Simulation summary

TaNb2N3 (tantalum niobium nitride) [R32] / PET-MAD-S 1.6 (machine-learned potential) / formation energy -1.37 eV per atom